Q: What does detailed balance with unit sticking on r2SCAN+rVV10//rev-vdW-DF2 give for BH<sub>2</sub>F/Rh(100) (remark: the same calculation in rev-vdW-DF2 missed its lab check on binding energies; some starts fell apart, so it may be short-lived)?
A: The log10(k<sub>des</sub>/s⁻¹) at 200 °C is 12.4, the log10(k<sub>des</sub>/s⁻¹) at 300 °C is 12.5 and the log10(k<sub>des</sub>/s⁻¹) at 400 °C is 12.5.